DFT results

a-SiO2/a-InGaZnO4 stack, Zn atom (bonded to 4 O at 1.92 to 2.21 Å; 2.6 Å from the defect's centre; 6.2 Å into the amorphous InGaZnO4 from the interface) at an O vacancy with added F (charge +1; 6.4 Å into the amorphous InGaZnO4 from the interface) in a stack; HSE (remark: one small model of the interface); intrinsic-atomic-orbital (IAO) charge of Zn (ground state): 1.52 e